Calculated properties

Q: What does LAK on r2SCAN geometries give for an O atom (bonded to 2 In and 1 Zn; 2.61 Å from the defect) at interstitial H (charge -1; as H on metal; nearest metals In at 1.8 Å, In at 2.0 Å, Ga at 3.0 Å, Ga at 3.0 Å and In at 3.1 Å) in amorphous InGaZnO4 (remark: such values missed their lab check; a learned potential made the glass; usually not the lowest form at this charge; includes a lasting rearrangement of the glass)?
A: The oxygen-17 quadrupolar coupling C_Q is 5.00 MHz.